Simulation summary

## Bi2Sb2TeSe5, sheet
PBE results
energy of mixing from BiSbTe3 and BiSbSe3 as such sheets: 19.10 meV/atom

## BiSbSe2Te, 2D sheet
revPBE+D3(BJ) results
remark: doubtful: it includes the strain energy of another functional's geometry
energy of mixing from BiSbTe3 and BiSbSe3 as such sheets: 14.51 meV/atom

## Bi2Sb2SeTe5, 2D sheet
PBEsol results
energy of mixing from BiSbTe3 and BiSbSe3 as such sheets: 11.08 meV/atom